DFT results

We ran r2SCAN on a Nb3Al gate on SiO2 (remark: a learned potential made the glass) and found that its effective work function is 3.88 eV, its work function of the parted electrode is 3.92 eV and its unrelaxed work of separation is 1.58 J/m².
When a film of CaGeN2(110) on Si(110), lattice match 2 is calculated with r²SCAN+rVV10, the work of separation is 1.98 J/m², the shortest distance across is 1.72 Å and the interface dipole is -1.60 eV.
We ran r²SCAN+rVV10 on a film of LaAsTe(001) on CaS(100) and found that its work of separation is 0.802 J/m², its shortest distance across is 2.97 Å and its interface dipole is 0.732 eV.
When the monolayer BiOBr/Pb(100) interface is calculated with r²SCAN+rVV10, the unrelaxed work of separation is 0.265 J/m², the spacing is 3.45 Å, the work function of the contact is 3.97 eV and the change of vacuum level on adding the sheet is 0.484 eV.